Calculated properties

| Crystal | Symmetry | Method | Debye characteristic temperature from elastic data [K] |
|---|---|---|---|
| Cd3ZnS3Te | R3m, rhombohedral | vdW-DF | 195.2 |
| Ta2WGe6 | C222, orthorhombic | DFT-PBEsol | 422.3 |
| MgPt2Ga | I4/mmm, tetragonal | DFT-PBEsol | 289.5 |
| CuAl4GaO8 | R3m, rhombohedral | DFT-HSE06 | 705.0 |
| Sc6AlFeO2 | Fm-3m, cubic | MACE-MPA-0 (machine-learned potential) | 463.9 |
| SrGeTa2O8 | C2/m, monoclinic | DFT-PBEsol | 300.4 |
| YLuGe2O7 | C2 | DFT-PBEsol | 398.5 |
| Ta2GeP | Pc, monoclinic | MACE-MPA-0 (machine-learned potential) | 366.3 |